Simulation summary

Crystal  System  Method  Lower end of the Ir–Ir bond-length range [Å]  Largest bond length d(Ir–Ir) [Å]  Distance from surface Ir to the bonded O atom of the adsorbate [Å]
pristine Ir(111)  surface Ir atom (bonded to 9 Ir, and to O of the adsorbate; 0.1 Å above the adsorbate-free surface's top heavy atom) beside intact adsorbed acetone, adsorbed at a surface density of 0.98 × 10¹⁴ per cm²  r2SCAN+rVV10  2.71  2.75  2.13